Simulation summary

Formula & Space group & Case & Method & Remark & Result & experiment \\
\hline
trigonal MnNaRb2H6(11-20) surface & #164 & 5.9 Å thick & DFT (r2SCAN) & - & net magnetic moment 0.2 μB per atom & - \\
hexagonal Ir3Sc5 & #193 & neutral H interstitial defect (H_i), 32-site supercell & TM & - & density of states within about 0.4 eV of the Fermi level 0.763 states/eV per atom & - \\
alpha-magnesium nitride & - & Mg-site Ru (RuMg), 1 of 24 replaced & rev-vdW-DF2 & doubtful: it includes the strain energy of another functional's geometry & substitution energy 4.5 eV & - \\
R-Nb2O5 & C2/m & - & DFT (LDA) & - & computed widest gap near the Fermi level 2.273 eV; computed gap between filled and empty levels 2.273 eV & Nb2O5 (phase not stated): band gap = 3.4 eV (approximate) \\